Simulation summary

Formula	Symmetry	Method	Result
Li1 O3 Os1	R3̄c	r²SCAN	ab-plane effective electron mass 0.59 m0; electron effective mass along the c axis 0.50 m0
Bi1 Cl6 Cs1 Ge1	P312	r2SCAN+rVV10	ab-plane effective electron mass 0.78 m0; electron effective mass along the c axis 2.3 m0
Al2 Cl8 Sr1	I4₁/acd	r2SCAN+rVV10	ab-plane effective electron mass 0.47 m0; electron effective mass along the c axis 0.45 m0
NaBeH3	P21/c	r²SCAN	electron effective mass along a direction 2° from [100] 0.67 m0; effective mass of electrons along the crystallographic b axis 1.3 m0; conduction-band effective mass at 2° from the normal to the (001) plane 2.6 m0